Calculated properties

DFT (r2SCAN) run on Y2AuZn3Ga4 [P-4m2] finished: average Bader volume per Y atom = 16.7 Å³, average Bader volume per Au atom = 24.2 Å³, average Bader volume per Zn atom = 16.9 Å³, average Bader volume per Ga atom = 18.6 Å³
DFT (r2SCAN) run on YbAgSb [Pnma] finished: average Bader volume per Yb atom = 17.9 Å³, average Bader volume per Ag atom = 22.2 Å³, average Bader volume per Sb atom = 32.9 Å³